[PBE0] CdMnSe2 [Cm, monoclinic], [001] axis strained by +2.25%, remaining dimensions unchanged: magnetization M = 0.0 μB/atom
[PBE+U] TlZnVO4 [P21]: magnetization M = 0.0 μB/atom
[LAK] Sr2SnRuO6 [I4/m]: magnetization M = 0.2 μB/atom
[PBE+U] MgMnS2 [Cm] (remark: not the ground state): magnetization M = 1.2 μB/atom
[PBE] Ta4NiP [P4/mcc, tetragonal]: magnetization M = 0.0 μB/atom
[PBEsol] CuMnSeTe [R3m, rhombohedral] (remark: not the ground state): magnetization M = 1.0 μB/atom
[r²SCAN+D3(BJ)] H2CuSiO4 [Pm, monoclinic]: magnetization M = 0.1 μB/atom
[PBE] LiCo3C [Pm-3m], on the lattice of ScCo3C: magnetization M = 0.4 μB/atom
[LDA] CoGe [Pm-3m, cubic]: magnetization M = 0.2 μB/atom
[PBE+U] CsFeInF6 [Imma, orthorhombic]: magnetization M = 0.0 μB/atom
[LDA] NiTi2 [Fm-3m, cubic], in the NiCu2 lattice: magnetization M = 0.0 μB/atom
[PBE+U] EuTi4O9 [Pmmn, orthorhombic]: magnetization M = 0.5 μB/atom
[SCAN] Mn2ReCSn [P4/mmm, tetragonal]: magnetization M = 1.0 μB/atom
[PBE] NiCoAl [F-43m], -0.75% biaxial strain in the (001) plane (remark: doubtful): magnetization M = 0.4 μB/atom
[SCAN] YFeO3 [R3c]: magnetization M = 0.0 μB/atom
[PBE] Ba3V3Tl2 [P6_3/mmc, hexagonal]: magnetization M = 0.0 μB/atom
[RPBE] CeAuSn [P63mc], +2% uniaxial strain along [0001]: magnetization M = 0.3 μB/atom
[LDA] Mn2IrCo [C2/m], at 7.5 GPa (remark: not the ground state): magnetization M = 0.0 μB/atom
[PBE+U] KCoHfF7 [Cmcm, orthorhombic]: magnetization M = 0.3 μB/atom
[r2SCAN] β-Co: magnetization M = 1.8 μB/atom [measured: saturation moment per atom = 1.7 μB (fcc, approximate value)]
[WC] T′-Sm2CuO4: magnetization M = 1.4 μB/atom
[SCAN] Li3Ru3PdO8 [R-3m], on the lattice of Li3Fe3PdO8 (remark: doubtful: the run may have ended in a false, metastable or unconverged electronic or spin state): magnetization M = 0.0 μB/atom
[PBEsol] MnCdTe2 [R3m, rhombohedral], AFM stacking of FM (10-10) layers: magnetization M = 0.0 μB/atom
[r2SCAN] bcc Fe [Im-3m, cubic]: magnetization M = 2.6 μB/atom [measured: saturation moment per atom = 2.2 μB (bulk)]